Computed values

- amorphous multicomponent oxide with In, Ga and Zn cations in a mole ratio of 2:1:2, O vacancy holding one H (charge 0; as H on metal; the missing O was bonded to 1 In and 3 Zn; nearest metals Zn at 1.8 Å, Zn at 2.3 Å, Zn at 2.3 Å, In at 3.1 Å and Zn at 3.6 Å): r2SCAN meta-GGA (remark: not checked against measurements; a learned potential made the glass; this form is never the stable one in HSE06) overall ESR hyperfine broadening from In, Ga and H nuclei (standard deviation σ) 562.4 mT, standard deviation σ of the entire In, Ga and H hyperfine pattern in ESR after removing the nucleus with the largest contribution 9.2 mT, spin participation ratio (as a fraction of a cell of about 160 atoms) 0.035